## TaW3Se4Te4 (space group P3m1), point defect Br_Te (site 2 of 4), substitution level 1/12
rVV10 results
density of states N(E) averaged over approximately EF ± 0.4 eV: 0.409 states/eV per atom

## A15 Nb3Au
DFT (LDA) results
density of states N(E) averaged over approximately EF ± 0.4 eV: 1.144 states/eV per atom

## TiV2TaSi4 (space group Pmm2)
DFT (PBEsol) results
density of states N(E) averaged over approximately EF ± 0.4 eV: 0.608 states/eV per atom

## RbAu4In6 (space group P-6m2), point defect Au_In^0 (11-fold site), 33-atom host supercell
DFT (r2SCAN) results
remark: doubtful
density of states N(E) averaged over approximately EF ± 0.4 eV: 0.302 states/eV per atom

## Ir7Pt (space group P-1)
DFT (PBE) results
density of states N(E) averaged over approximately EF ± 0.4 eV: 1.078 states/eV per atom

## ordered CaCd3Si0.5Ge0.5 (space group P4mm)
DFT (r2SCAN) results
density of states N(E) averaged over approximately EF ± 0.4 eV: 0.355 states/eV per atom

## TaWS4, two-dimensional crystal
LDA+SOC results
density of states N(E) averaged over approximately EF ± 0.4 eV: 0.430 states/eV per atom

## orthorhombic FeTe2, point defect V_Fe^0, 24-atom host supercell
DFT (PBEsol) results
density of states N(E) averaged over approximately EF ± 0.4 eV: 0.472 states/eV per atom

## La2CuAl7 (space group P4mm)
DFT (r2SCAN) results
density of states N(E) averaged over approximately EF ± 0.4 eV: 0.360 states/eV per atom

## TaW3Mo2 (space group Cm)
DFT (r2SCAN) results
density of states N(E) averaged over approximately EF ± 0.4 eV: 0.402 states/eV per atom

## Hg5STe4 (space group R3m)
DFT (PBEsol) results
density of states N(E) averaged over approximately EF ± 0.4 eV: 0.036 states/eV per atom

## Hf6CN5 (space group P-3m1), point defect O_N (site 1 of 3), substitution level 1/15
DFT (PBEsol) results
density of states N(E) averaged over approximately EF ± 0.4 eV: 0.262 states/eV per atom

## HfTaS2Te2, point defect V_Te^0 in a sheet, 36-atom host supercell
DFT (PBEsol) results
remark: doubtful
density of states N(E) averaged over approximately EF ± 0.4 eV: 0.425 states/eV per atom

## AlNbN2 (space group R-3m), neutral Nb vacancy, 28-atom cell
revTPSS results
density of states N(E) averaged over approximately EF ± 0.4 eV: 0.245 states/eV per atom

## TiHf2C2N (space group I4mm), point defect V_N^0, 30-atom host supercell
DFT (PBEsol) results
density of states N(E) averaged over approximately EF ± 0.4 eV: 0.228 states/eV per atom

## SrGaAl2As (space group P3m1)
SCAN results
density of states N(E) averaged over approximately EF ± 0.4 eV: 0.218 states/eV per atom

## Zr4CdSnC2 (space group P-6m2), point defect Bi_Sn, substitution level 1/4
DFT (PBEsol) results
density of states N(E) averaged over approximately EF ± 0.4 eV: 0.476 states/eV per atom

## Ga3P2Sb (space group P3m1)
MS2 results
density of states N(E) averaged over approximately EF ± 0.4 eV: 0.034 states/eV per atom

## Heusler Ni2MnSn (space group Fm-3m), Sb substituting for Sn, 12.5% Sb
DFT (PBEsol) results
density of states N(E) averaged over approximately EF ± 0.4 eV: 0.641 states/eV per atom
DOS spin polarization near EF: -25.11 %
net μ_spin per cell: 31.61 μB
maximum local spin moment: 3.484 μB

## RbAu4In2 (space group I4/mcm), point defect Au_In^0, 28-atom host supercell
DFT (PBEsol) results
density of states N(E) averaged over approximately EF ± 0.4 eV: 0.303 states/eV per atom

## CsCl-type LaZn
DFT (PBE) results
density of states N(E) averaged over approximately EF ± 0.4 eV: 0.993 states/eV per atom

## cubic Laves phase Au2Bi, point defect V_Au^0, 24-atom host supercell
DFT (r2SCAN) results
remark: doubtful
density of states N(E) averaged over approximately EF ± 0.4 eV: 0.273 states/eV per atom

## PbGe (space group F-43m)
AM05 results
density of states N(E) averaged over approximately EF ± 0.4 eV: 0.176 states/eV per atom
frequency of the highest optical mode at Γ in the computed cell: 179.5 cm-1

## MoN (space group P3m1), point defect N_i^0, 36-atom host supercell
DFT (r2SCAN) results
density of states N(E) averaged over approximately EF ± 0.4 eV: 0.488 states/eV per atom

## HfWTi2O8 (space group Cmm2), In substituting for Ti (site 2 of 2), 1 in 4
DFT (r2SCAN) results
remark: doubtful
density of states N(E) averaged over approximately EF ± 0.4 eV: 0.280 states/eV per atom
DOS spin polarization near EF: 37.18 %

## Zr4NbN5 (space group C2/m), O substituting for N (next to 6 Zr), 20% O
DFT (r2SCAN) results
density of states N(E) averaged over approximately EF ± 0.4 eV: 0.319 states/eV per atom

## ordered Ta0.75Nb0.25S2 (space group P-3m1)
rVV10 results
density of states N(E) averaged over approximately EF ± 0.4 eV: 0.506 states/eV per atom
Hill shear modulus: 29.86 GPa
Hill-averaged Young's modulus: 73.92 GPa
C11: 152.7 GPa
C12: 34.16 GPa
C13: 14.69 GPa

## A15 Mo3Ge, point defect Ga_Ge, doped with 25% gallium
DFT (r2SCAN) results
density of states N(E) averaged over approximately EF ± 0.4 eV: 0.478 states/eV per atom

## ordered Si0.5Sn0.5 (space group P3m1)
optB88-vdW results
density of states N(E) averaged over approximately EF ± 0.4 eV: 0.139 states/eV per atom

## L10 CoPt, point defect V_Pt^0, 32-atom host supercell
DFT (PBEsol) results
density of states N(E) averaged over approximately EF ± 0.4 eV: 1.194 states/eV per atom
DOS spin polarization near EF: -61.95 %
net μ_spin per cell: 36.73 μB
maximum local spin moment: 1.990 μB

## Ni3S4 (space group I4_1/amd), point defect Ga_Ni (6-fold site), substitution level 1/12
DFT (r2SCAN) results
density of states N(E) averaged over approximately EF ± 0.4 eV: 0.495 states/eV per atom

## YNbSe4 (space group P2/m), point defect Ti_Nb, substitution level 1/4
optB88-vdW results
density of states N(E) averaged over approximately EF ± 0.4 eV: 0.266 states/eV per atom